Within DFT-r2SCAN, Zn on Ga's site next to a vacancy of Ga in InGaZnO4 [P2/m] (an ordered alloy) (remark: the host may rearrange around Zn_Ga–v_Ga(-1)) is found to have a (-1/-3) defect level above the top of the valence band of 0.92 eV.